| crystal | symmetry | system | theory | remark | rigid ΔW_sep per Bi atom (doped minus pure crystal) [eV] | maximum traction under rigid separation (estimated at the PBEsol peak-traction opening) [GPa] | relative change in cohesive strength vs. the pure crystal (estimated at the separation where the PBEsol traction peaks) [%] |
|---|---|---|---|---|---|---|---|
| Co (cobalt metal) | P6_3/mmc | decohesion at a (0001) layer of bismuth atoms substituting for cobalt, Γ_Bi = 4.78 nm⁻² (1 per 4 primitive 2D cells), cell charge q = 0, cleaved between atomic planes spaced by 1.98 Å | RPBE on rescaled PBEsol geometries | not checked against measurements | -1.88 | 19.7 | -31.9 |